First-principles data

| Compound | Space group | System | Functional | Remark | Result |
|---|---|---|---|---|---|
| diamond cubic elemental silicon | Fd-3m, #227 | gallium-iron pair (Ga_Si–Fe_i) | HSE | at or just beyond a band edge in HSE06 | (-/0) charge transition level above the VBM 1.22 eV; (-/0) charge transition level below the CBM -0.07 eV |
| CaZnOS (calcium zinc oxysulfide) | P63mc, #186 | oxygen on the sulfur site (O_S) | r2SCAN with HSE06 band edges | - | (2-/0) charge transition level above the VBM 3.64 eV; (2-/0) charge transition level below the CBM 0.40 eV |
| Mg2CdSe3 | Cc | Se on Cd's site | r2SCAN+rVV10 with HSE06 band edges | - | (+/2+) charge transition level above the VBM 0.34 eV; (+/2+) charge transition level below the CBM 2.55 eV; (0/+) charge transition level above the VBM 0.85 eV; (0/+) charge transition level below the CBM 2.04 eV; (-/0) charge transition level above the VBM 2.15 eV; (-/0) charge transition level below the CBM 0.74 eV |
| K7BaY2B15O30 | R32 | O vacancy | HSE | further charges may be stable | (0/2+) charge transition level above the VBM 2.98 eV; (0/2+) charge transition level below the CBM 3.20 eV |
| CdErCsTe3 | Cmcm, #63 | cadmium on the cesium site (Cd_Cs) | r2SCAN+rVV10 with HSE06 band edges | 4f levels left out | (0/+) charge transition level above the VBM 0.61 eV; (0/+) charge transition level below the CBM 1.59 eV; (-/0) charge transition level above the VBM 0.93 eV; (-/0) charge transition level below the CBM 1.26 eV |
| zinc-blende InAs | F-43m | interstitial Mo | r2SCAN+rVV10 with HSE06 band edges | further charges may be stable | (2+/3+) charge transition level above the VBM 0.09 eV; (2+/3+) charge transition level below the CBM 0.34 eV; (+/2+) charge transition level above the VBM 0.36 eV; (+/2+) charge transition level below the CBM 0.07 eV |
| zinc-blende ZnSe | F-43m | Ru on Zn's site | r2SCAN with HSE06 band edges | - | (+/2+) charge transition level above the VBM 0.48 eV; (+/2+) charge transition level below the CBM 1.93 eV; (0/+) charge transition level above the VBM 1.11 eV; (0/+) charge transition level below the CBM 1.30 eV; (-/0) charge transition level above the VBM 1.73 eV; (-/0) charge transition level below the CBM 0.68 eV |
| Sr2PO3N | Pnma, #62 | erbium atom occupying a strontium lattice site (Er_Sr), crystallographic site 4c, frac. coords. [0.01, 0.25, 0.2] | r2SCAN with HSE06 band edges | further charges may be stable; 4f levels left out | (0/+) charge transition level above the VBM 4.41 eV; (0/+) charge transition level below the CBM 0.84 eV |
| SrSiO3 (strontium metasilicate) | P-1, #2 | phosphorus atom occupying a silicon lattice site (P_Si), atomic position 2i: 0.27, 0.77, 0.98 | DD-RSH-CAM | - | (-/+) charge transition level above the VBM 6.84 eV; (-/+) charge transition level below the CBM 1.71 eV |
| Sn2Zn2As3N | C2, #5 | oxygen atom occupying an arsenic lattice site (O_As), position 2a, x/a = 0, y/b = 0.73, z/c = 0 | r2SCAN with HSE06 band edges | - | (0/+) charge transition level above the VBM 0.28 eV; (0/+) charge transition level below the CBM 0.00 eV |
| ScTeO3F | Pnna, #52 | tellurium on the scandium site (Te_Sc), crystallographic site 4d, (x, y, z) = (0.07, 0.25, 0.25) | r2SCAN with HSE06 band edges | further charges may be stable | (-/+) charge transition level above the VBM 2.80 eV; (-/+) charge transition level below the CBM 1.79 eV |
| zinc-blende ZnS | - | carbon atom occupying a sulfur lattice site (C_S) | DD-RSH-CAM | further charges may be stable | (2+/4+) charge transition level above the VBM 0.42 eV; (2+/4+) charge transition level below the CBM 3.67 eV; (+/2+) charge transition level above the VBM 0.81 eV; (+/2+) charge transition level below the CBM 3.28 eV; (0/+) charge transition level above the VBM 1.07 eV; (0/+) charge transition level below the CBM 3.01 eV |
| Ba2TeSe2 | I4/mmm, #139 | phosphorus atom occupying a selenium lattice site (P_Se) | HSE | - | (0/+) charge transition level above the VBM 0.25 eV; (0/+) charge transition level below the CBM 1.72 eV; (-/0) charge transition level above the VBM 0.61 eV; (-/0) charge transition level below the CBM 1.35 eV |
| Sr3Ba3Sb2N2 | P63/mmc, #194 | lanthanum atom occupying a strontium lattice site (La_Sr) | r2SCAN+rVV10 with HSE06 band edges | - | (0/+) charge transition level above the VBM 1.34 eV; (0/+) charge transition level below the CBM 0.01 eV |
| Li3AlN2 (lithium aluminum nitride) | Ia-3, #206 | nitrogen self-interstitial (N_i) | DD-RSH-CAM | - | (+/2+) charge transition level above the VBM 0.82 eV; (+/2+) charge transition level below the CBM 4.34 eV; (0/+) charge transition level above the VBM 2.22 eV; (0/+) charge transition level below the CBM 2.94 eV; (-/0) charge transition level above the VBM 3.43 eV; (-/0) charge transition level below the CBM 1.73 eV |
| AlHg2CuS4 | I-4, #82 | lithium atom occupying a mercury lattice site (Li_Hg), crystallographic site 2c, frac. coords. [0, 0.5, 0.25] | r2SCAN with HSE06 band edges | - | (-/0) charge transition level above the VBM 0.05 eV; (-/0) charge transition level below the CBM 1.29 eV |
| rh-diindium trioxide | - | indium vacancy (V_In) | r2SCAN with HSE06 band edges | further charges may be stable | (2+/3+) charge transition level above the VBM 0.50 eV; (2+/3+) charge transition level below the CBM 2.23 eV; (+/2+) charge transition level above the VBM 1.21 eV; (+/2+) charge transition level below the CBM 1.52 eV |
| Bi4Au3La3 | I-43d, #220 | gold on the lanthanum site (Au_La) | r2SCAN+rVV10 with HSE06 band edges | - | (-/0) charge transition level above the VBM 0.14 eV; (-/0) charge transition level below the CBM 0.64 eV; (2-/-) charge transition level above the VBM 0.20 eV; (2-/-) charge transition level below the CBM 0.57 eV |
| α-diarsenic tritelluride | - | arsenic on the tellurium site (As_Te), atomic position 4i: 0.28, 0, 0.34 | r2SCAN+rVV10 with HSE06 band edges | - | (-/0) charge transition level above the VBM 0.00 eV; (-/0) charge transition level below the CBM 0.76 eV |
| sapphire (aluminum(III) oxide) | - | interstitial zinc atom (Zn_i) | r2SCAN with HSE06 band edges | further charges may be stable | (0/2+) charge transition level above the VBM 6.68 eV; (0/2+) charge transition level below the CBM 1.41 eV; (2-/0) charge transition level above the VBM 7.68 eV; (2-/0) charge transition level below the CBM 0.42 eV |
| SrSn2Cl6·5H2O | C2/c, #15 | oxygen vacancy (V_O) | HSE | further charges may be stable | (0/2+) charge transition level above the VBM 1.22 eV; (0/2+) charge transition level below the CBM 3.60 eV |
| Y3Al5O12 garnet | - | molybdenum atom occupying an yttrium lattice site (Mo_Y) | DD-RSH-CAM | - | (2+/3+) charge transition level above the VBM 1.27 eV; (2+/3+) charge transition level below the CBM 6.87 eV; (+/2+) charge transition level above the VBM 2.75 eV; (+/2+) charge transition level below the CBM 5.40 eV; (0/+) charge transition level above the VBM 5.05 eV; (0/+) charge transition level below the CBM 3.09 eV |
| ErCuS2 | Pnma | Er on Cu's site | DD-RSH-CAM | 4f levels left out | (2-/-) charge transition level above the VBM 3.03 eV; (2-/-) charge transition level below the CBM 0.02 eV |
| Y3ONS2 | C2/m, #12 | carbon atom occupying an oxygen lattice site (C_O) | r2SCAN with HSE06 band edges | further charges may be stable | (3+/4+) charge transition level above the VBM 1.13 eV; (3+/4+) charge transition level below the CBM 2.11 eV; (-/3+) charge transition level above the VBM 2.01 eV; (-/3+) charge transition level below the CBM 1.23 eV; (2-/-) charge transition level above the VBM 2.64 eV; (2-/-) charge transition level below the CBM 0.60 eV |
| m-zirconium(IV) oxide | - | lanthanum-fluorine pair (La_Zr–F_i) | r²SCAN | the host may rearrange around La_Zr–F_i(0) | (2-/0) charge transition level above the VBM 1.16 eV |
| MgS2O7 (magnesium disulfate) | P-1, #2 | carbon atom occupying an oxygen lattice site (C_O), atomic position 2i: 0.22, 0.52, 0.86 | DD-RSH-CAM | - | (+/2+) charge transition level above the VBM 4.11 eV; (+/2+) charge transition level below the CBM 7.33 eV; (0/+) charge transition level above the VBM 5.29 eV; (0/+) charge transition level below the CBM 6.15 eV; (-/0) charge transition level above the VBM 5.73 eV; (-/0) charge transition level below the CBM 5.72 eV |
| RuMg2LiH7 | P63/mmc, #194 | ruthenium vacancy (V_Ru) | r2SCAN with HSE06 band edges | further charges may be stable | (0/2+) charge transition level above the VBM 2.81 eV; (0/2+) charge transition level below the CBM 1.74 eV; (2-/0) charge transition level above the VBM 3.53 eV; (2-/0) charge transition level below the CBM 1.01 eV |
| Ruddlesden-Popper Ba2ZrO4 | I4/mmm | Zr on Ba's site | DD-RSH-CAM | further charges may be stable | (+/2+) charge transition level above the VBM 4.98 eV; (+/2+) charge transition level below the CBM 0.96 eV; (0/+) charge transition level above the VBM 5.32 eV; (0/+) charge transition level below the CBM 0.61 eV |
| Sn2O(CN2) | Pccn | O vacancy | HSE | further charges may be stable | (+/2+) charge transition level above the VBM 0.48 eV; (+/2+) charge transition level below the CBM 1.51 eV; (0/+) charge transition level above the VBM 0.61 eV; (0/+) charge transition level below the CBM 1.39 eV |
| KSb | P21/c, #14 | carbon atom occupying an antimony lattice site (C_Sb), 4e Wyckoff site, (x, y, z) = (0.32, 0.6, 0.29) | HSE | - | (0/+) charge transition level above the VBM 0.40 eV; (0/+) charge transition level below the CBM 0.83 eV; (-/0) charge transition level above the VBM 1.09 eV; (-/0) charge transition level below the CBM 0.14 eV |
| NH4Y(C2O4)(SO4)·H2O | P21/c, #14 | fluorine atom occupying an oxygen lattice site (F_O), 4e Wyckoff site, (x, y, z) = (0.18, 0.08, 0.95) | HSE | - | (0/+) charge transition level above the VBM 3.72 eV; (0/+) charge transition level below the CBM 1.51 eV; (-/0) charge transition level above the VBM 4.11 eV; (-/0) charge transition level below the CBM 1.12 eV |
| Bi2Te3 (dibismuth tritelluride) | C2/m, #12 | magnesium atom occupying a bismuth lattice site (Mg_Bi), atomic position 4i: 0.23, 0, 0.69 | HSE | further charges may be stable | (-/+) charge transition level above the VBM 0.45 eV; (-/+) charge transition level below the CBM 0.09 eV |